P incorporated on the C sublattice neighboring a native C interstitial in 4H-SiC (quasi-cubic (k) C site, total magnetic moment 1 μB for q = +2 and 0 μB for q = +1, metastable configuration for q = +1) was studied in r²SCAN (remark: the pair isn't bound at some charges; other motions may carry the capture; such barriers missed their lab check, and real ones can be far lower), where its Marcus activation energy for electron capture by the defect in charge state +2 equals 0.71 eV.